Calculated properties

Au₄Mn (I4/m) by r2SCAN => maximum local moment m_max 4.29 Bohr magnetons, magnetisation μ_0M 0.60 T, abs(P(E_F)) 6 %, E(lowest non-FM order) − E(FM) 55 meV per magnetic atom [measured: ordered moment 4.15 μB (for Mn), saturation moment per atom 0.83 μB (Ni4Mo type, 0 K, ordered state)]
Co₃Mn₄Ni₃Si₂ (P6̄m2) by r2SCAN => maximum local moment m_max 3.83 Bohr magnetons, magnetisation μ_0M 1.69 T, abs(P(E_F)) 34 %, E(lowest non-FM order) − E(FM) 15 meV per magnetic atom